{"formula": "reaction Mo(N(CH3)2)2* + H* → Mo(N(CH3)2)* + HN(CH3)2* on Mo(111)", "xc": "harmonic transition-state theory on optB88-vdW//rev-vdW-DF2", "remark": "the same calculation in rev-vdW-DF2 missed its lab check on barriers; a lower minimum lies just before the saddle", "log10 of the forward rate constant in s⁻¹ (200 °C, per site at unit coverages)": -1.4, "log10 of the forward rate constant in s⁻¹ (300 °C, per site at unit coverages)": 1.3, "log10 of the forward rate constant in s⁻¹ (400 °C, per site at unit coverages)": 3.2}